crystal; space group; functional; computed energy gap [eV]
cubic Li2CaNi3O8; P4_332; HSE06; 2.95